Simulation summary

At the r2SCAN+rVV10 level, Tl2MgUSe4 (P2/m, monoclinic) shows a magnetic moment of 0.0 μB per atom.

At the r2SCAN level, Pd9Ga2Sn (P4/mmm, tetragonal) shows a density of electronic states at ε_F of 0.77 per eV per atom.

According to r2SCAN+U shifted to the HSE06 gap, Ca2CoNbO6 (P21/c) has a refractive index n (λ → ∞) of 2.25, an ε_∞ of 5.04, a 589 nm refractive index of 2.33, a Δn(λ → ∞) of 0.010, an optical anisotropy Δn (589 nm) of 0.013 and an Abbe value of 19.

According to r2SCAN with spin–orbit coupling, FrSnP (P6_3mc, hexagonal) has a valence-band spin splitting Δ_v of 81 meV, a SOC-induced conduction-band spin splitting of 45 meV and a spin-splitting coefficient α_CB of 0.95 eV Å.

At the r2SCAN+U level, BiCuNiO4 (Imma) shows a bismuth 6s occupation number per atom of 1.2, a centre of gravity of the occupied Bi 6s states with respect to the Fermi energy of -10.08 eV, a bismuth 6p occupation number per atom of 1.1, a centre of gravity of the occupied Bi 6p states with respect to the Fermi energy of -5.65 eV, a copper 3d occupation number per atom of 9.7 and a centre of gravity of the occupied Cu 3d states with respect to the Fermi energy of -1.04 eV.

At the r2SCAN level, Y2ScAlN (P4/mmm, tetragonal) shows an electric field gradient V_zz at Al of -0.85 ×10²¹ V/m², a quadrupole asymmetry parameter for aluminum of 0.00, an abs(C_Q) for Al of 3.00 MHz, a highest zero-field quadrupole resonance frequency of the Al nuclei of 0.900 MHz and an electric field gradient V_zz at N of 0.04 ×10²¹ V/m².

At the r2SCAN level, Th2Ag (I4/mcm) shows a ρλ product along the least favorable axis of 14.7 ×10⁻¹⁶ Ω m².

According to r2SCAN+rVV10, BaZn3Sb3 (R-3) has an unscreened plasma energy of the conduction electrons of 2.41 eV, a minimum unscreened plasma energy over polarizations of 1.39 eV, a lowest plasmon energy of 12.05 eV, a percentage of solar radiation absorbed by an opaque slab of 62 %, a T_vis of a 10 nm film of 42 % and a width of the hyperbolic frequency range of 0.00 eV.